Simulation summary

* NiCuSb2 [P-3m1], (10-11) top surface, current in that plane and perpendicular to [-12-10], single crystal with fully diffuse surfaces: r²SCAN + a Boltzmann size-effect model (remark: not checked against measurements; its bulk resistivity comes from a calculation that missed its lab check) thin-film resistivity at 295 K and 5 nm thickness 24.7 μΩ cm, thin-film resistivity at 295 K and 10 nm thickness 18.0 μΩ cm, thin-film resistivity at 295 K and 20 nm thickness 14.6 μΩ cm
* the transition state of the gas-phase protolysis Cu(hfac)(vtms) + HCl → Cu(vtms)Cl + Hhfac, singlet path; Hhfac: hexafluoroacetylacetone (enol), hfac: hexafluoroacetylacetonate, vtms: vinyltrimethylsilane, SiC5H12: ωB97X-D3(BJ) r(Cu–O) for the bond being broken 1.98 Å, Cu–O Mayer BO (bond being broken) 0.46, r(H–Cl) for the bond being broken 1.40 Å, H–Cl Mayer BO (bond being broken) 0.73, incipient Cu–Cl bond distance 2.41 Å, Mayer bond order of the forming Cu-Cl bond 0.42